DFT results

reaction Ir(C2H4)2(Cp)* + O* → Ir(cyclo[CCHCHCHCH])(C2H4)2* + OH* on Ir(111) precovered with 5.0 O per nm², 1.61 nm² cell | optB88-vdW//rev-vdW-DF2 (remark: the same calculation in rev-vdW-DF2 missed its lab check on clean surfaces' barriers; a lower path, on which other bonds change too, may exist) | ETS − EIS, with the reactants adsorbed separately as the initial state: 0.62 eV